trigonal Co7PdNi2 in No. 156 by SevenNet-0 (machine-learned potential) => single-crystal elastic constant C44 55.02 GPa, ν (Hill average) 0.334